Computed values

Compound  Space group  Case  Functional  Bandgap of the input band structure (HSE06 with SOC) [eV]
tetragonal Cu2CdSiTe4  No. 82  temperature: 600, bands: hse06, carriers: electrons, doping: 19  r2SCAN's bands fitted to HSE06's (with spin-orbit coupling)  1.00
monoclinic Pb7Bi4Te11Se2  No. 12  -  r2SCAN's bands fitted to HSE06's (with spin-orbit coupling)  0.13
hexagonal BN  No. 194  temperature: 300, bands: hse06, carriers: holes, doping: 19  r2SCAN's bands fitted to HSE06's (with spin-orbit coupling)  5.62
Co3RhSn3Ge3Te6  R-3  -  r2SCAN's bands fitted to HSE06's (with spin-orbit coupling)  0.93